Simulation summary

Ag2In [C2/c] / DFT (r2SCAN) / reflectance at 450 nm 68 % / reflectance at 550 nm 68 % / reflectance at 633 nm 71 % / reflectance at 650 nm 73 %